First-principles data

Within r²SCAN shifted to the HSE06 gap, BaPtNpO6 (P312, #149) is found to have an onset of direct absorption at 1 per μm of 3.08 eV, a theoretical onset above band gap of 0.13 eV, an onset of direct absorption at 10 per μm of 3.42 eV, a direct absorption at 589 nm of 0.00 per μm and an efficiency of an ideal solar cell 0.5 μm thick by direct absorption of 3.8 %.
Within r²SCAN+rVV10, MnAl2Te4 (I-42m, #121) is found to have a net moment of 0.00 μB/atom.
Within r²SCAN, Li7Pb2 (P-3m1) is found to have an interband ε2 (0.5 eV) of 19, an interband ε2 (0.75 eV) of 12, an interband ε2 (1 eV) of 3.4, an interband ε2 (1.25 eV) of 2.5, an interband ε2 (1.5 eV) of 32 and an interband ε2 (2 eV) of 11.
Zr6CuAu (Pm-3, #200) was studied in r²SCAN, where its states at the Fermi level equals 1.18 per eV per atom.
SrCo2Si (P63/mmc, #194) was studied in r²SCAN, where its quadrupole coupling size (Co) equals 43.7 MHz, its highest NQR line (Co) equals 9.36 MHz, its field gradient Vzz (Si) equals 5.14 ×10²¹ V/m² and its field gradient's asymmetry (Si) equals 0.00.
Ta4Rh5Sb5 (I-4, #82) was studied in HSE06, where its theoretical band gap equals 1.58 eV.
Within r²SCAN, Sc5SeS5 (C2/m) is found to have an elastic constant (C11) of 165 GPa, an elastic constant (C12) of 30.5 GPa, an elastic constant (C13) of 50.9 GPa, an elastic constant (C22) of 212 GPa, an elastic constant (C23) of 33.6 GPa and an elastic constant (C33) of 168 GPa.
Nb5In (P4/mmm, #123) was studied in r²SCAN, where its states at the Fermi level per eV per atom of its element (Nb 4d) equals 0.71, its states at the Fermi level per eV per atom of its element (In 5s) equals 0.042 and its states at the Fermi level per eV per atom of its element (In 5p) equals 0.31.
Within r²SCAN, ZnAl5 (P4/mmm, #123) is found to have a states at the Fermi level per eV per atom of its element (Zn 3d) of 0.013 and a states at the Fermi level per eV per atom of its element (Al 3p) of 0.24.
Within r²SCAN, Ti2VSn (Ama2) is found to have an energy of formation of -0.27 eV/atom.
W3MoTe4Se4 (P3m1) was studied in r²SCAN+rVV10, where its bulk over shear modulus equals 1.33, its longitudinal sound speed equals 3.23 km/s, its transverse sound speed equals 1.98 km/s, its mean sound speed equals 2.19 km/s, its Debye temperature equals 229 K and its minimum lattice thermal conductivity equals 0.49 W/(m K).
RhPb2 (I4/mcm) was studied in r²SCAN, where its states at the Fermi level equals 0.49 per eV per atom.